r2SCAN run on In8N5As3 [P3m1, trigonal], v_In^× center (site 7 of 8), periodic cell with 48 atoms (remark: doubtful) finished: N(E) within ~0.4 eV of E_F = 0.164 states/eV per atom
r2SCAN+D3(BJ)-ATM run on TaAl2 [Pnma], neutral O interstitial, 24-atom cell finished: N(E) within ~0.4 eV of E_F = 0.356 states/eV per atom
r2SCAN run on Pd6ZrSc [P4/mmm, tetragonal], Zr_Pd^× center (next to 8 Pd and 4 Sc), periodic cell with 32 atoms (remark: doubtful) finished: N(E) within ~0.4 eV of E_F = 0.348 states/eV per atom
r2SCAN+rVV10 run on ReTa3Se8 [Imm2, orthorhombic], As_Se center (site 3 of 4), 12.5% As doping finished: N(E) within ~0.4 eV of E_F = 0.362 states/eV per atom
r2SCAN+SOC run on L10 VIr [P4/mmm], Mo substituting for Ir, 1 in 16 finished: N(E) within ~0.4 eV of E_F = 0.927 states/eV per atom
optPBE-vdW run on Cu2YO4 [I41/a, tetragonal] finished: N(E) within ~0.4 eV of E_F = 0.386 states/eV per atom, spin polarization ratio near the Fermi energy = 25.92 %, highest spin moment of any atom = 0.241 Bohr magnetons
HSE06 run on Mo2WNbSe8 [Imm2, orthorhombic], v_Se^× center (site 4 of 4), periodic cell with 24 atoms (remark: doubtful: the average over energy may be far from the value at the Fermi level itself, and can even change the other way) finished: N(E) within ~0.4 eV of E_F = 0.105 states/eV per atom
MS-B86bl run on Mn5Si3-type Zr5Si3, Ba_Zr center (8-fold site), sublattice concentration 1/20 finished: N(E) within ~0.4 eV of E_F = 0.584 states/eV per atom